PBEsol gives La1 Mg1 N1 O1 in Pmc21 a lowest optical phonon at the zone centre (negative if imaginary) of 88.11 cm⁻¹.
WC gives the Sr-Mg-Pt-Ga compound SrMgPt2Ga4 in Amm2 a density of states within about 0.2 eV of the Fermi level of 0.327 states/eV per atom.
PBEsol gives the V-Zn-Ga compound VZn2Ga in P4/mmm a resistivity at 300 K of 8.2 μΩ cm.
LDA gives 1T-HfSe2 in P-3m1 (+0.8% uniaxial strain parallel to [1-100]) (remark: without LO-TO splitting) a highest zone-center phonon frequency of 219 cm⁻¹.
r²SCAN+D3(BJ)-ATM predicts that magnesium zinc oxide (MgZn4O5) in I-4 has a formation energy of -1.88 eV per atom.
PET-OMat-S (machine-learned potential) gives palladium platinum germanide (PdPt5Ge3) in Amm2 a shear modulus (Hill average) of 25.38 GPa, a Young's modulus (Hill average) of 72.57 GPa, a highest zone-centre vibration of the computed cell of 239.8 cm⁻¹, a Poisson's ratio (Hill average) of 0.429, a longitudinal speed of sound in a polycrystal of 3.683 km/s and a transverse speed of sound in a polycrystal of 1.296 km/s.
SCAN gives RuTaO4 in I41md a density of states within about 0.4 eV of the Fermi level of 0.208 states/eV per atom, a spin polarisation near the Fermi level of -43.16 % and a largest spin moment on one atom of 0.775 μB.
LDA gives the Mn-Ni-Al compound Mn2NiAl3 in P4/mmm a density of states within about 0.2 eV of the Fermi level of 0.508 states/eV per atom, a spin polarisation near the Fermi level of -35.16 % and a largest spin moment on one atom of 1.993 μB.
MACE-MPA-0 (machine-learned potential) predicts that the Sc-Pd-Zn-Ga compound ScPd4ZnGa2 in P4/mmm (remark: doubtful: it relaxed to a cell whose proportions differ from the given one's by over 8%) has a formation energy of -0.71 eV per atom.
optB86b-vdW predicts that the Ti-Cr compound Ti2Cr in Cmcm has a density of states within about 0.2 eV of the Fermi level of 1.411 states/eV per atom.
rev-vdW-DF2 predicts that Br1 Sb1 Se1 in P3m1 (remark: doubtful) has a lattice thermal conductivity along the c axis at 300 K of 0.861 W/(m K).
r²SCAN+SOC gives BeMgGe2As4 in I-42m (remark: doubtful: it includes the strain energy of another functional's geometry) a formation energy of -0.26 eV per atom.
r²SCAN+SOC gives Cs3Ag2Cl2Br3 in I4/mmm (+2% uniaxial strain along [110]) a theoretical band gap of 2.63 eV.
PBEsol predicts that Cd5 S2 Se2 Te1 in I-4m2 has a lowest optical phonon at the zone centre (negative if imaginary) of 29.30 cm⁻¹, a mean lattice thermal conductivity at 300 K of 3.980 W/(m K), a lattice thermal conductivity across the c axis at 300 K of 4.503 W/(m K) and a mean lattice thermal conductivity at 300 K with a single isotope of each element of 4.039 W/(m K).
SCAN+rVV10 predicts that barium palladium germanide (Ba2PdGe) in Amm2 has a density of states within about 0.2 eV of the Fermi level of 0.467 states/eV per atom and a mean Fermi velocity of 3.377 10⁵ m/s.
revTPSS gives In4Bi3Sb in P-43m (remark: doubtful: it includes the strain energy of another functional's geometry) an energy of mixing from InSb and InBi in the F-43m structure of 3.743 meV/atom.